{"compound": "monoclinic NiPd8RuV2", "space_group": "No. 12", "system": "+2.4% uniaxial strain along [010], other dimensions held", "method": "DFT-PBEsol", "lowest zone-centre optic mode frequency (negative when imaginary) [cm⁻¹]": -69.64}
{"compound": "VTe2", "space_group": "P-6m2", "system": "-1% biaxial strain in the (0001) plane", "method": "r²SCAN+rVV10", "computed band gap Eg [eV]": 0.33}